Computed values

compound & space group & system & method & remark & result & experiment \\
\hline
C & - & Si substituting for C in a sheet, 1 in 32 & MS2 & doubtful & E_vac − E_VBM 4.2 eV & - \\
nickel phosphorus trisulfide & C2/m & neutral S_Ni center, 30-atom host supercell & PBE+D3(BJ) & - & net spin magnetic moment per cell 2.001 μ_B; maximum local spin moment 1.102 μ_B & - \\
BiI₆Sb & R3 & - & GGA-PBEsol & doubtful: it includes the strain energy of another functional's geometry & enthalpy of formation -0.6 eV per atom & - \\
MoSeTe & P3̄m1 & ultrathin sheet, 4-layer-thick film & HSE06@PBE & - & CBM depth below vacuum 3.4 eV & - \\
YSc4N5 & I4/m & (110) surface, 5.1 Å film & LAK & - & CBM depth below vacuum 2.5 eV & - \\
(112̄0)-oriented AlAs₃BGa surface & P3m1 & 7.7 Å thick layer & HSE06@PBE & - & calculated smallest direct gap 1.667 eV & - \\
GaInSSe & P3m1 & ultrathin sheet, 1 monolayer & DFT-LDA & - & CBM depth below vacuum 4.8 eV & - \\
Ge4SiC & P3m1 & neutral Si-on-C antisite, 24-atom cell, from the pure elements & GGA-PBE & - & ΔEf -1.9 eV & - \\
(112̄0)-oriented AlInSb₂ surface & P3m1 & 4.5 Å thick layer & WC & doubtful: it includes the strain energy of another functional's geometry & surface energy γ 0.4 J/m^2 & - \\
Al₈MoTi₃ & Imm2 & neutral Cᵢ center, 24-atom host supercell & r2SCAN meta-GGA & - & largest displacement of a host atom 0.183 Å & - \\
GeS₂Se₂Sn & C2/m & ultrathin sheet, 2-layer-thick film & rev-vdW-DF2 & - & cleaving energy 0.3 J/m^2 & - \\
Al₂Ga & C2/c & - & MS2 & doubtful: it includes the strain energy of another functional's geometry & enthalpy of formation 0.0 eV per atom & - \\
(112̄0)-oriented nickel trialuminide surface & R3̄m & 4.3 Å thick layer & GGA-PBEsol & - & WF 4.2 eV & - \\
(010)-oriented Li₂O₂Pd surface & Immm & 5.7 Å thick layer & GGA-PBEsol & doubtful: it includes the strain energy of another functional's geometry & surface energy γ 0.7 J/m^2 & - \\
(100)-oriented GeNi₄Si surface & Pmn2₁ & 3.7 Å thick layer & GGA-PBEsol & - & mean nearest-neighbour distance 2.357 Å; film thickness measured between the outermost atomic centers 2.406 Å; shortest interatomic distance d_min 2.290 Å & - \\
GeSb₂Se₄ & R3m & I_Se center (next to 6 Sb), dopant: I, 6.25% & GGA-PBEsol & - & calculated HOMO-LUMO energy gap ΔEHL 0.000 eV & - \\
Ge₄S₃Te & R3m & - & GGA-PBEsol & - & elastic tensor component C44 26.43 GPa; highest Gamma-point phonon wavenumber of the calculated cell 313.4 cm-1; ν_VRH 0.249; longitudinal sound velocity vl (polycrystalline) 3.658 km s⁻¹; polycrystalline transverse sound velocity 2.116 km s⁻¹; Debye temperature from elastic wave velocities 247.1 K & - \\
BaCaO₁₂Sr₂Zr₄ & Imm2 & - & GGA-PBEsol & - & effective mass of electrons 0.74 m_e & - \\
(110)-oriented Cl₃CsLi₂ surface & Cmcm & 14.6 Å thick layer & GGA-PBEsol & - & CBM depth below vacuum 1.6 eV & - \\
MgNSe₃ & R3̄ & O_N center, dopant: O, 25% & r2SCAN+rVV10 & - & DOS within ~0.4 eV of EF 0.187 states/eV per atom & - \\
CeGe₂Mn₂ & I4/mmm & - & GGA-PBEsol & doubtful & DOS within ~0.2 eV of EF 0.977 states/eV per atom; spin polarization near the Fermi level 3.76 % & - \\
nickel gallium sulfide & - & neutral Vac_S center (3-fold site) in a sheet, 28-atom host supercell & GGA-PBEsol & doubtful & DOS within ~0.4 eV of EF 0.358 states/eV per atom; spin polarization near the Fermi level 0.97 %; net spin magnetic moment per cell 2.811 μ_B; maximum local spin moment 0.828 μ_B & - \\
B20 NiSi & P213 & (001) surface, 9.0 Å film & GGA-PBE & - & DOS within ~0.2 eV of EF 0.341 states/eV per atom & - \\
CsF₂K₃O₆P₂ & Pmn2₁ & - & LAK & - & harmonic mean of the directional hole effective masses 3.976 m_e & - \\
(112̄0)-oriented AlCuNi surface & P3m1 & 4.0 Å thick layer & GGA-PBE & - & DOS within ~0.2 eV of EF 0.971 states/eV per atom & - \\
CGeSi₂ & P3m1 & P_Ge center, dopant: P, 11.1% & GGA-PBEsol & - & unit cell dimension a 3.417 Å; cell length c 5.922 Å; average nearest-neighbor distance at the 4-coordinate dopant site 2.247 Å; volumetric strain based on volume per atom -0.796 % & - \\
(112̄0)-oriented α-lithium aluminate surface & - & 7.1 Å thick layer & PBEsol+D3(BJ) & - & CBM depth below vacuum 2.4 eV & - \\
(101̄0)-oriented wurtzite aluminum arsenide surface & P6₃mc & 14.0 Å thick layer & rSCAN & - & E_vac − E_VBM 5.6 eV & AlAs (F-43m): ionisation energy 6 eV \\
Cd2ZnS2Se & I-4m2 & (100) surface, 6.1 Å film & PBEsol+D3 & - & calculated smallest direct gap 1.778 eV & - \\
SnSi4C5 & Cm & - & PBE+D3 & - & calculated largest gap near EF 0.976 eV; calculated HOMO-LUMO energy gap ΔEHL 0.976 eV & - \\
ZnSiN2 & R3m & - & PBE+D3(BJ) & - & elastic tensor component C44 75.11 GPa & - \\
(001)-oriented bcc iron surface & Im3̄m & 5.7 Å thick layer & DFT-LDA & - & WF 3.9 eV & work function 4.68 eV (bcc, single crystal, (001) face) \\